First-principles data

Formula, Case, Functional, Remark, "Ga 1s binding energy shift in the initial-state approximation, relative to the Ga mean in the pristine film [eV]", Change in the atom's initial-state Ga 1s binding energy on introducing the defect [eV]
amorphous GaZnO_x (Ga/Zn = 5/1), "Ga atom (bonded to 4 O and 1 H; to 5 O without the defect; 1.79 Å from the defect) at an O vacancy holding two H (charge +2; as one H on metal and a hydroxyl; the missing O was bonded to 3 Ga; nearest metals Ga at 1.9 Å, Ga at 2.0 Å, Ga at 2.1 Å, Zn at 3.0 Å and Ga at 3.1 Å)", DFT (r2SCAN), "not checked against measurements; a learned potential made the glass; without the cell's charged background, about 0.2 eV higher per unit of positive charge; with the core hole its sign may differ", 0.81, 0.96